gaseous Ti(NH2)(NMe2), name: amido(dimethylamido)titanium
functional: B2GP-PLYP-D3(BJ)//ωB97X-D3(BJ)
remark: not checked against measurements; spin-contaminated
vertical photodetachment energy of the anion: 0.25 eV